Calculated properties

We ran vdW-DF2 on the NH3 adsorption complex on clean Mo(110) (non-dissociative adsorption, θ = 0.89 nm⁻²) and found that its shortest bond from adsorbate N to surface Mo is 2.39 Å.